Computed values

## Ba4Hf3O10 (I4/mmm), neutral Hf vacancy, Hf-rich
r2SCAN results
energy of formation: 16.2 eV

## Ti2HfN2 (Immm), neutral N-site vacancy, N-rich
r2SCAN results
energy of formation: 4.4 eV

## Mg4Te3Se (Pmn21), neutral Mg-site vacancy, Mg-rich
r2SCAN+rVV10 results
energy of formation: 4.4 eV

## Cu2GeTe2Se (Imm2), neutral Se-site vacancy, Se-rich
r2SCAN results
energy of formation: 1.8 eV

## Ti3GeN2 (P63/mmc), neutral Ge vacancy, Ge-rich
r2SCAN results
energy of formation: 1.3 eV

## Mg4CuO5 (I4/mmm), neutral O-site vacancy, O-rich
r2SCAN results
energy of formation: 2.5 eV

## stannite Cu2ZnSiTe4 (I-42m), neutral Te vacancy, Te-rich
r2SCAN results
energy of formation: 2.5 eV

## Ca2La2MgTi3O12 (P1), neutral Ti vacancy, Ti-rich
r2SCAN results
energy of formation: 13.7 eV